Relaxed structures from a DFT study of interstitial H near the interface of SiO2 on GaN(1-100)

They can include metastable forms and reference structures, such as a clean host or a free molecule. Learned potentials proposed many of the starting structures, and made any amorphous part.

A periodic cell (Ga80H5N80O70Si35, charge -1), relaxed in HSE06:
270
Lattice="12.7344 0 0 0 10.3688 0 -0.7418 0.9081 25.2844" pbc="T T T"
N 10.889 4.696 0.411
Ga 10.902 2.722 0.592
N 4.569 4.835 0.625
Ga 10.927 7.927 0.643
Ga 1.388 8.039 0.606
N 10.848 9.883 0.638
N 1.461 10.03 0.597
Ga 1.4 2.789 0.684
N 7.708 4.604 0.692
N 1.391 4.741 0.664
Ga 7.734 8.013 0.68
Ga 4.589 2.876 0.801
Ga 4.547 8.054 0.802
N 4.618 10.009 0.82
Ga 7.728 2.691 0.937
N 7.693 9.984 0.894
Ga 12.516 0.232 1.496
Ga 9.333 5.357 1.539
Ga 12.479 5.417 1.469
N 12.508 2.182 1.566
Ga 6.167 5.422 1.648
Ga 2.962 5.474 1.593
N 9.335 7.306 1.607
N 12.543 7.37 1.575
Ga 9.344 0.207 1.715
Ga 2.983 0.277 1.69
N 2.978 2.228 1.676
N 9.401 2.15 1.715
N 2.916 7.416 1.662
N 6.159 7.365 1.668
Ga 6.143 0.263 1.83
N 6.109 2.201 1.823
N 12.5 4.777 3.337
Ga 12.508 2.814 3.412
N 2.967 4.801 3.424
N 9.344 4.766 3.402
Ga 9.344 7.963 3.449
Ga 12.526 7.997 3.416
N 12.524 9.963 3.364
Ga 2.962 2.846 3.5
Ga 9.369 2.814 3.514
N 6.15 4.794 3.481
Ga 2.938 8.015 3.495
Ga 6.159 7.993 3.51
N 9.348 9.922 3.51
N 2.962 9.974 3.489
Ga 6.145 2.845 3.601
N 6.144 9.943 3.597
Ga 1.347 5.419 4.337
Ga 10.941 5.41 4.338
Ga 1.349 0.237 4.371
Ga 7.767 0.22 4.442
Ga 10.96 0.214 4.375
N 1.353 2.194 4.367
N 4.533 2.194 4.444
N 7.772 2.179 4.431
N 10.958 2.171 4.397
Ga 4.544 5.434 4.394
Ga 7.766 5.414 4.381
N 1.35 7.37 4.388
N 4.544 7.378 4.393
N 7.761 7.358 4.401
N 10.944 7.359 4.357
Ga 4.534 0.239 4.453
Ga 1.358 2.822 6.215
Ga 10.941 2.817 6.231
N 1.359 4.776 6.177
N 4.558 4.78 6.22
N 7.761 4.775 6.213
N 10.931 4.771 6.179
Ga 1.364 7.994 6.24
Ga 4.549 8.006 6.242
Ga 7.757 7.999 6.246
Ga 10.944 7.997 6.207
N 1.363 9.955 6.201
N 10.948 9.954 6.208
Ga 4.545 2.829 6.268
Ga 7.765 2.822 6.261
N 4.54 9.959 6.261
N 7.756 9.952 6.256
N 2.944 2.175 7.131
N 6.16 2.184 7.144
N 12.517 2.172 7.141
Ga 2.948 5.42 7.13
Ga 6.163 5.416 7.135
Ga 9.357 5.411 7.142
Ga 12.511 5.415 7.14
N 2.97 7.368 7.137
N 6.15 7.366 7.14
N 9.359 7.362 7.138
N 12.504 7.363 7.14
Ga 6.147 10.595 7.146
Ga 9.361 10.593 7.144
N 9.353 2.182 7.166
Ga -0.205 10.585 7.161
Ga 2.936 10.589 7.166
N 2.957 4.756 8.947
Ga -0.219 2.808 8.977
Ga 2.946 2.806 8.965
Ga 6.162 2.829 8.976
Ga 9.344 2.826 9.009
N -0.234 4.756 8.968
N 6.175 4.781 8.968
N 9.353 4.775 8.979
Ga -0.17 7.987 9.022
Ga 2.927 7.993 9.023
Ga 6.138 8 8.986
Ga 9.376 8.003 8.979
N -0.209 9.95 8.986
N 2.946 9.952 8.987
N 6.146 9.952 8.957
N 9.348 9.961 8.966
N 4.568 2.166 9.844
Ga 4.551 5.427 9.843
N 7.762 7.35 9.841
N 1.364 2.127 9.864
N 7.738 2.202 9.931
N 10.927 2.19 9.928
Ga 7.77 5.398 9.918
Ga 10.936 5.407 9.937
Ga 1.362 5.486 9.869
N 1.382 7.361 9.867
N 4.55 7.375 9.94
N 10.949 7.358 9.939
Ga 4.546 10.573 9.881
Ga 7.734 10.612 9.852
Ga 10.942 10.597 9.888
Ga 1.372 10.494 9.995
Ga 4.564 2.846 11.635
Ga 1.365 2.882 11.616
N 4.575 4.79 11.643
Ga 7.776 8.024 11.629
N 7.716 9.97 11.645
N 1.355 4.843 11.687
N 4.535 9.95 11.693
N 10.935 9.954 11.691
Ga 7.715 2.826 11.795
Ga 10.936 2.857 11.762
N 7.796 4.769 11.777
N 10.91 4.802 11.794
Ga 4.567 8.01 11.803
Ga 10.995 8.005 11.77
N 1.384 9.94 11.873
N 2.956 2.27 12.497
N 9.336 2.137 12.62
N -0.177 2.168 12.608
Ga 2.988 5.411 12.601
Ga 6.149 5.376 12.618
N 6.249 7.325 12.585
N 9.322 7.424 12.638
Ga 6.131 10.528 12.639
Ga 9.321 10.567 12.569
N 6.092 2.129 12.707
Ga -0.201 5.406 12.734
Ga -0.257 10.569 12.71
Ga 3.002 10.678 12.705
Ga 9.349 5.448 12.801
Ga 1.482 8.25 12.891
N -0.315 7.329 13
N 3.234 7.304 13.116
H 9.36 2.411 13.602
Si 2.9 2.896 14.139
O 6.014 4.407 14.149
O 2.885 4.478 14.13
Si 0.043 2.796 14.226
O -0.172 4.372 14.238
Si 6.352 7.946 14.233
Si 9.167 8.177 14.243
O 6.075 9.516 14.158
O 9.088 9.767 14.16
H 3.113 10.387 14.196
Si 5.763 2.844 14.303
O 12.13 9.672 14.279
H 1.568 8.659 14.416
O 9.447 5.014 14.585
Si 12.013 8.099 14.579
O 1.514 2.324 14.757
O 4.276 2.394 14.808
Si 3.662 7.47 14.895
O 7.795 7.579 14.876
O 5.234 7.049 14.975
O 10.485 7.72 15.016
O 11.659 1.98 15.057
O 6.672 2.171 15.426
O 3.765 8.909 15.699
O 0.02 7.424 15.842
O 2.832 6.476 15.862
Si 9.356 4.733 16.161
O 7.901 4.153 16.536
Si 11.372 2.333 16.595
O 10.382 3.572 16.623
Si 7.263 2.719 16.816
O 8.236 1.495 17.148
O 0.038 2.745 17.274
O 9.616 5.896 17.258
Si 3.905 9.169 17.294
O 10.777 1.067 17.402
Si 0.047 7.63 17.44
Si 2.754 6.452 17.486
O 0.366 9.203 17.642
O 2.788 10.297 17.634
O 1.219 6.634 17.958
O 3.612 7.729 17.99
O 5.276 9.643 18.04
O 6.28 2.959 18.059
Si 9.361 1.083 18.182
O 3.385 5.13 18.165
O 11.455 7.33 18.292
Si 1.448 10.022 18.495
Si 10.091 6.549 18.647
Si 0.428 2.537 18.821
O 9.046 10.016 18.773
O 0.853 1.013 19.081
O 1.611 3.524 19.159
O 8.898 7.507 19.165
O 9.399 2.215 19.341
Si 3.086 4.056 19.342
O 4.122 2.83 19.352
Si 5.705 2.584 19.506
Si 5.623 9.875 19.627
O 1.854 9.056 19.698
O 11.929 2.948 19.756
Si 8.554 8.921 19.834
O 6.009 1.052 19.861
O 10.403 5.593 19.942
O 6.947 9.033 20.064
Si 10.586 2.389 20.426
O 4.325 9.57 20.567
O 6.341 3.457 20.721
O 3.154 4.685 20.818
O 3.295 7.244 20.912
Si 2.921 8.793 20.854
O 10.914 0.915 20.961
O 8.151 5.32 21.173
O 5.481 5.868 21.232
O 9.43 9.118 21.199
Si 9.749 5.068 21.331
O 10.074 3.487 21.487
Si 6.668 4.805 21.541
Si 3.882 5.909 21.53
O 12.06 8.986 21.779
Si 10.72 9.915 21.79
O 2.062 9.15 22.163
O 10.341 5.747 22.712
Si 0.58 9.288 22.796
O 3.483 5.805 23.105
O 0.312 10.872 23.12
O 6.668 4.678 23.163
O 10.521 10.422 23.303
O 2.626 0.898 23.843
O 8.209 11.044 23.821
O 8.263 6.585 23.938
O 5.424 11.077 23.884
Si 9.868 6.452 24.103
O 5.627 6.822 24.135
O 0.542 8.426 24.154
Si 9.741 1.03 24.285
Si 1.093 1.287 24.264
Si 6.889 5.847 24.251
O 10.088 2.592 24.363
O 0.782 2.848 24.364
Si 4.037 6.624 24.371
O 10.425 7.913 24.362
H 7.04 8.737 24.448
Si 6.858 1.169 24.541
Si 4.028 1.303 24.5
O 4.073 2.895 24.543
O 3.477 8.101 24.517
O 6.953 2.74 24.655
H 0.681 5.986 24.985

A periodic cell (Ga160H9N160O140Si70, charge +1), relaxed in HSE06:
539
Lattice="12.7344 10.3688 0 -12.7344 10.3688 0 -0.7418 0.9081 25.2844" pbc="T T T"
N -1.837 4.702 0.437
N -1.836 15.076 0.428
Ga -1.828 2.727 0.603
N 4.577 4.835 0.635
Ga 1.395 8.047 0.606
N 10.853 9.891 0.648
N -11.271 10.032 0.606
N 1.46 10.038 0.609
Ga -1.829 13.101 0.604
N 4.578 15.198 0.636
Ga 1.393 18.411 0.608
Ga 1.406 2.792 0.689
N -5.014 4.609 0.707
N 1.397 4.745 0.676
Ga -1.799 7.937 0.661
Ga -4.996 8.015 0.702
Ga 7.738 8.015 0.704
N -1.883 9.891 0.657
Ga 1.404 13.165 0.697
N -5.016 14.979 0.709
N 1.397 15.116 0.679
Ga -1.801 18.306 0.662
Ga -8.183 8.047 0.798
Ga 4.552 8.055 0.808
N -8.112 10.005 0.83
N 4.621 10.009 0.836
Ga -8.14 13.245 0.806
Ga 4.593 13.243 0.81
N -5.037 9.984 0.912
N 7.697 9.984 0.912
Ga -5.003 13.064 0.945
Ga 7.731 13.062 0.945
Ga -0.213 0.237 1.499
Ga -0.247 5.425 1.479
Ga -0.216 10.609 1.504
Ga -0.25 15.794 1.479
N -0.221 2.186 1.577
Ga -3.394 5.363 1.554
Ga 2.971 5.479 1.596
N -3.39 7.311 1.632
N -0.18 7.378 1.593
N -0.224 12.559 1.583
Ga -3.393 15.732 1.552
Ga 2.971 15.846 1.597
N -3.39 17.681 1.633
N -0.183 17.746 1.594
Ga -6.562 5.422 1.655
Ga 6.172 5.423 1.657
N -6.576 7.365 1.688
N 2.92 7.42 1.675
N 6.159 7.366 1.691
Ga -9.746 10.646 1.692
Ga -3.389 10.581 1.728
Ga 2.985 10.649 1.696
Ga 9.347 10.579 1.724
N -3.331 12.526 1.731
N 9.404 12.523 1.729
N -9.751 12.598 1.687
N 2.982 12.6 1.691
N 2.922 17.787 1.673
Ga -6.589 10.633 1.838
Ga 6.146 10.634 1.841
N -6.622 12.572 1.837
N 6.114 12.572 1.839
Ga -0.223 2.821 3.416
N -3.387 4.773 3.426
N -0.228 4.785 3.356
N 2.972 4.808 3.437
Ga -0.201 8.008 3.427
N -0.209 9.972 3.382
Ga -0.226 13.192 3.421
N -3.386 15.143 3.425
N -0.23 15.155 3.357
N 2.971 15.178 3.439
Ga -0.202 18.375 3.428
N -0.206 20.34 3.378
Ga -3.364 2.82 3.521
Ga 2.968 2.852 3.503
Ga -9.792 8.022 3.5
Ga -6.578 7.997 3.523
Ga -3.384 7.971 3.468
Ga 2.941 8.023 3.502
Ga 6.157 7.997 3.526
Ga 9.35 7.969 3.469
N -3.385 9.929 3.531
N 9.351 9.928 3.527
N -9.768 9.98 3.501
N 2.964 9.981 3.504
Ga -3.365 13.19 3.525
Ga 2.966 13.222 3.507
N -6.581 15.168 3.498
N 6.152 15.169 3.498
N -6.587 9.947 3.613
N 6.146 9.947 3.614
Ga -6.586 13.219 3.609
Ga 6.148 13.219 3.609
Ga -1.789 5.419 4.345
Ga 1.354 5.427 4.338
Ga -1.789 15.787 4.349
Ga 1.352 15.797 4.341
N -1.773 2.179 4.41
N 1.358 2.204 4.38
Ga -4.968 5.421 4.39
Ga 4.548 5.44 4.401
N -8.195 7.386 4.427
N -4.973 7.365 4.423
N -1.777 7.368 4.391
N 1.356 7.379 4.415
N 4.538 7.386 4.427
N 7.762 7.364 4.423
Ga -11.381 10.616 4.37
Ga -1.774 10.592 4.383
Ga 1.351 10.618 4.373
Ga 10.963 10.59 4.378
N -1.775 12.549 4.416
N 1.355 12.574 4.384
N 7.774 12.554 4.449
Ga -4.966 15.789 4.393
Ga 4.546 15.81 4.402
N -1.777 17.737 4.391
N 1.357 17.748 4.415
Ga -8.195 10.614 4.458
Ga -4.967 10.595 4.455
Ga 4.538 10.614 4.458
Ga 7.769 10.594 4.452
N -8.198 12.569 4.462
N -4.961 12.555 4.453
N 4.536 12.57 4.461
Ga -1.795 2.827 6.231
Ga 1.364 2.833 6.214
N -4.977 4.784 6.234
N -1.799 4.785 6.201
N 1.365 4.79 6.192
N 4.558 4.794 6.242
Ga -1.781 8.009 6.23
Ga 1.37 8.018 6.247
N -11.366 9.973 6.214
N -1.787 9.963 6.228
N 1.364 9.973 6.216
N 10.949 9.961 6.223
Ga -1.797 13.198 6.239
Ga 1.359 13.204 6.219
N -4.975 15.153 6.236
N -1.8 15.154 6.204
N 1.362 15.161 6.196
N 4.556 15.164 6.243
Ga -1.78 18.375 6.232
Ga 1.37 18.385 6.248
Ga -8.191 8.016 6.265
Ga -4.979 8.01 6.256
Ga 4.544 8.016 6.265
Ga 7.756 8.007 6.257
N -8.19 9.967 6.277
N -4.979 9.961 6.281
N 4.541 9.967 6.276
N 7.756 9.96 6.276
Ga -8.183 13.209 6.274
Ga -4.971 13.199 6.273
Ga 4.548 13.209 6.273
Ga 7.762 13.198 6.267
Ga -3.382 5.421 7.143
Ga -0.215 5.426 7.135
Ga 2.951 5.431 7.134
Ga 9.361 10.601 7.15
N -9.786 12.563 7.15
N 2.946 12.565 7.149
Ga -0.219 15.795 7.146
Ga 2.948 15.801 7.138
Ga 6.16 15.795 7.148
N -0.216 2.19 7.15
N -6.588 7.377 7.17
N -3.371 7.372 7.157
N -0.201 7.378 7.202
N 2.949 7.383 7.202
N 6.146 7.376 7.167
Ga -9.787 10.607 7.161
Ga -6.587 10.606 7.164
Ga -3.375 10.606 7.157
Ga -0.21 10.607 7.155
Ga 2.944 10.61 7.16
Ga 6.147 10.605 7.157
N -6.575 12.564 7.171
N -3.381 12.561 7.188
N -0.218 12.561 7.159
N 6.159 12.564 7.164
N 9.354 12.559 7.178
Ga -6.571 15.794 7.151
Ga -3.38 15.788 7.154
N -3.371 17.74 7.157
N -0.2 17.747 7.203
N 2.951 17.753 7.204
Ga -0.207 20.971 7.15
Ga -0.224 2.831 8.968
N -3.388 4.782 8.993
N -0.219 4.79 8.983
N 2.953 4.792 8.972
Ga -6.597 8.016 9.002
Ga -3.368 8.02 8.98
Ga -0.18 8.021 9.047
Ga 6.14 8.014 9.001
N -9.779 9.97 8.995
N -6.593 9.965 8.991
N -3.386 9.973 8.993
N -0.21 9.967 8.992
N 2.949 9.97 8.991
N 6.139 9.965 8.981
N 9.348 9.97 8.984
Ga -9.775 13.202 8.967
Ga -6.573 13.208 8.996
Ga -3.397 13.204 9.024
Ga -0.229 13.207 8.98
Ga 2.953 13.207 8.967
Ga 6.158 13.205 8.987
Ga 9.335 13.198 9.008
N -6.567 15.161 8.995
N -3.385 15.153 9.001
N -0.224 15.164 8.993
N 2.951 15.165 8.975
N 6.165 15.16 8.995
Ga -3.367 18.381 8.983
N -0.206 20.333 8.986
Ga 2.955 8.025 9.052
Ga -0.184 18.383 9.052
Ga 2.953 18.393 9.055
N -1.805 2.197 9.924
N 1.362 2.176 9.859
Ga -4.975 5.407 9.917
Ga -1.803 5.418 9.91
Ga 4.557 5.439 9.872
Ga 1.372 5.455 9.892
N -4.971 7.357 9.861
N -1.784 7.368 9.946
N 7.761 7.358 9.859
Ga -11.358 10.577 9.929
Ga -8.187 10.593 9.913
Ga -5.001 10.627 9.875
Ga -1.793 10.615 9.905
Ga 1.373 10.586 9.932
Ga 4.545 10.593 9.901
Ga 7.732 10.619 9.864
Ga 10.942 10.602 9.894
N -8.174 12.554 9.875
N -1.805 12.572 9.944
N 1.363 12.55 9.863
N 4.56 12.555 9.865
N 7.736 12.58 9.948
Ga -4.969 15.773 9.937
Ga 1.365 15.826 9.907
Ga 4.552 15.809 9.875
N -8.187 7.391 9.982
N 4.546 7.389 9.977
N -5 12.581 9.961
Ga -1.809 15.783 9.95
N -1.784 17.738 9.95
N 1.397 7.398 10.078
N 1.397 17.772 10.08
Ga 1.371 2.862 11.629
Ga -4.976 8.042 11.637
Ga 7.769 8.032 11.64
Ga 1.367 13.245 11.637
Ga -1.807 2.833 11.746
N 1.361 4.827 11.709
N 4.558 4.801 11.679
N -8.206 9.961 11.74
N -5.016 9.979 11.677
N -1.793 9.958 11.725
N 4.524 9.961 11.722
N 7.714 9.979 11.664
N 10.943 9.956 11.713
Ga -8.186 13.212 11.673
Ga 4.543 13.212 11.661
N 1.355 15.209 11.72
N 4.559 15.169 11.681
N -4.949 4.768 11.807
N -1.823 4.793 11.778
Ga -8.165 8.025 11.842
Ga -1.769 8.021 11.756
Ga 4.575 8.028 11.836
N -11.353 9.939 11.758
N 1.377 9.939 11.758
Ga -5.029 13.204 11.823
Ga -1.8 13.224 11.779
Ga 7.702 13.184 11.807
N -4.952 15.146 11.803
N -1.832 15.171 11.806
Ga -1.781 18.373 11.77
Ga 1.418 8.025 12.002
Ga 1.406 18.385 12.009
N -9.8 12.603 12.525
N 2.941 12.601 12.515
N -0.188 2.156 12.61
Ga 2.991 5.424 12.641
N -6.485 7.324 12.605
N 6.246 7.335 12.605
N -3.411 7.411 12.642
Ga -3.414 10.587 12.592
Ga 9.318 10.572 12.575
N -3.402 12.516 12.646
N -0.171 12.521 12.616
N 9.333 12.513 12.63
N -3.418 17.796 12.646
Ga -0.193 5.39 12.687
Ga -3.385 5.469 12.681
Ga -6.603 10.544 12.678
Ga 6.127 10.539 12.656
Ga -9.781 10.618 12.723
Ga -0.207 10.555 12.692
Ga 2.955 10.621 12.714
N -6.655 12.507 12.743
N 6.085 12.504 12.721
Ga -6.59 15.748 12.654
Ga 6.13 15.74 12.657
Ga 2.975 15.785 12.652
Ga -0.211 20.91 12.677
Ga -0.22 15.748 12.752
Ga -3.395 15.814 12.816
N -0.244 7.325 12.896
N -0.246 17.706 12.912
N 3.098 7.375 13.092
N 3.102 17.745 13.098
H -3.369 12.789 13.628
H 9.365 12.756 13.619
O 2.814 4.471 14.14
Si -0.02 2.766 14.23
O -0.377 4.353 14.227
Si 6.369 7.969 14.248
Si -3.519 8.173 14.249
O -6.605 9.517 14.192
O 6.09 9.538 14.18
O -3.579 9.758 14.182
O 9.154 9.782 14.178
H -9.875 10.302 14.21
H 2.874 10.284 14.195
Si 0.034 13.14 14.245
Si 2.886 13.237 14.155
Si -9.872 13.257 14.154
O -6.771 14.781 14.182
O 2.896 14.821 14.152
O 6.027 14.756 14.185
Si -3.524 18.557 14.25
Si -6.358 7.945 14.251
O -0.249 9.61 14.261
Si -7.003 13.214 14.345
Si 5.746 13.192 14.326
O -0.185 14.719 14.25
O -0.251 20.009 14.264
Si -0.589 8.074 14.504
Si -0.595 18.468 14.514
H -1.889 4.739 14.573
O -3.265 15.425 14.595
O -2.87 4.961 14.678
O 1.453 2.367 14.769
O 1.504 12.679 14.778
O 4.262 12.723 14.809
O -8.501 12.756 14.824
O -7.527 7.064 14.935
O 5.206 7.081 14.933
O -4.893 7.545 14.869
Si 3.632 7.488 14.873
O 7.824 7.609 14.884
O -2.135 7.728 14.926
Si 3.633 17.86 14.877
O -2.137 18.139 14.935
O -1.134 1.966 15.08
O -1.08 12.308 15.062
O -6.116 12.532 15.473
O 6.623 12.487 15.455
O 0.15 7.369 15.744
O -9.023 8.923 15.676
O 3.684 8.918 15.671
O 2.844 6.453 15.823
O 2.824 16.838 15.821
O 0.153 17.805 15.769
Si -3.375 15.095 16.165
O -4.706 4.054 16.294
Si -3.244 4.653 16.321
O -4.838 14.516 16.49
Si -1.363 12.682 16.605
O -2.346 13.929 16.599
Si -1.282 2.23 16.665
O -2.171 3.568 16.79
Si -5.479 13.098 16.841
Si 7.327 13.05 16.777
O 8.33 11.852 17.076
O -4.494 11.883 17.163
O 0.162 2.55 17.274
Si -8.828 9.158 17.288
Si 3.898 9.159 17.278
O 0.035 13.096 17.281
O -3.134 16.25 17.265
O -3.177 5.852 17.358
Si 0.108 7.576 17.365
O -1.966 11.416 17.398
O 10.81 11.355 17.443
Si 0.082 17.985 17.389
Si 2.792 6.408 17.453
Si 2.766 16.794 17.452
O 0.412 9.144 17.573
O 2.795 10.286 17.646
O 0.386 19.558 17.624
O -9.94 10.276 17.66
O 1.248 6.568 17.91
O -9.094 7.695 17.942
O 3.633 7.699 17.945
O 1.232 16.976 17.922
O -7.446 9.623 18.012
O 5.288 9.623 17.987
O 3.417 5.082 18.118
O -6.431 13.371 18.098
O 6.48 13.425 18.078
O 3.394 15.466 18.109
O -1.251 7.27 18.16
Si 9.375 11.426 18.196
Si -3.368 11.481 18.204
O -1.271 17.68 18.189
Si -11.27 9.961 18.529
Si 1.447 9.97 18.484
Si -2.625 16.921 18.637
Si -2.597 6.574 18.696
O 8.99 10.019 18.788
O -3.707 10.063 18.819
Si 0.459 12.857 18.82
Si 0.498 2.449 18.856
O 1.663 3.464 19.149
O 0.797 11.305 19.061
O 1.718 13.756 19.117
O -3.769 7.557 19.174
O -11.839 11.301 19.192
O -3.811 17.886 19.154
Si 3.114 4.061 19.349
O -3.278 12.641 19.327
O 9.419 12.594 19.315
O 4.263 13.247 19.303
Si 3.147 14.4 19.307
O -8.561 13.232 19.442
Si -6.98 12.955 19.548
Si 5.833 12.976 19.49
Si -7.106 9.864 19.607
Si 5.635 9.885 19.576
O -0.78 2.911 19.704
O 1.861 8.984 19.67
O 6.104 11.419 19.746
O 1.874 19.301 19.674
Si 8.535 8.906 19.85
O -6.694 11.405 19.829
O -0.735 13.315 19.784
Si -4.177 8.948 19.866
O -2.289 15.996 19.945
O -2.252 5.648 19.989
O -5.791 9.008 20.057
O 6.922 9 20.054
Si -2.123 2.384 20.407
Si -2.102 12.785 20.436
O -8.42 9.585 20.529
O 4.305 9.672 20.496
O 3.102 4.785 20.777
Si 2.945 8.834 20.842
O -6.303 13.777 20.771
O 6.454 13.782 20.751
O 3.165 15.058 20.772
Si -9.795 8.769 20.857
O 10.906 11.274 20.94
O 3.429 7.324 20.966
O -1.828 11.301 20.972
O 3.379 17.613 20.96
O -4.529 5.33 21.168
O 5.503 5.803 21.228
O -3.31 9.139 21.232
O 9.416 9.118 21.207
O -4.548 15.702 21.174
O 5.515 16.169 21.231
Si -2.948 15.465 21.337
Si -2.934 5.08 21.358
O -2.603 3.497 21.463
Si 3.913 5.929 21.536
O -2.607 13.888 21.491
Si 3.918 16.24 21.535
Si -6.016 15.153 21.562
Si 6.735 15.152 21.558
O -0.671 9.007 21.781
Si -2.011 9.937 21.809
O -0.68 19.358 21.783
Si -2.022 20.284 21.792
O -10.677 9.16 22.139
O 2.065 9.204 22.132
O -2.374 16.146 22.723
O -2.366 5.739 22.751
Si 0.59 9.316 22.791
Si 0.582 19.661 22.794
O 3.502 5.798 23.107
O -12.42 10.876 23.122
O 0.312 10.896 23.123
O 3.513 16.126 23.109
O 6.746 15.046 23.178
O -6.011 15.052 23.184
O -2.202 10.435 23.325
O 10.52 10.442 23.299
O -4.521 11.042 23.84
O 8.208 11.042 23.837
O -7.306 11.069 23.897
O 5.424 11.067 23.899
O -10.105 11.259 23.854
O 2.626 11.265 23.862
O -4.449 6.613 23.965
O -4.454 16.982 23.965
Si -2.846 6.462 24.131
O -7.095 6.804 24.134
O 5.638 6.818 24.143
O 0.57 8.45 24.148
Si -2.849 16.84 24.117
O 0.557 18.802 24.155
Si -5.817 5.855 24.264
Si -2.991 11.408 24.301
Si 9.74 11.407 24.291
Si -11.637 11.656 24.268
Si 1.095 11.668 24.273
Si -5.824 16.228 24.266
O -2.653 2.601 24.373
O 0.788 2.848 24.373
Si 4.048 6.621 24.374
O -2.277 7.918 24.388
O -2.65 12.97 24.38
O 0.789 13.229 24.379
Si 4.049 16.97 24.369
O -2.288 18.298 24.384
O -9.252 8.077 24.52
O 3.484 8.097 24.528
H -5.698 8.728 24.472
H 7.041 8.732 24.474
Si -8.703 11.667 24.507
Si 4.03 11.669 24.512
Si -5.874 11.535 24.554
Si 6.856 11.533 24.555
O -8.659 13.259 24.552
O 4.078 13.261 24.555
O -5.788 13.106 24.671
O 6.942 13.104 24.67
H 0.686 5.988 24.995
H 0.685 16.358 24.998
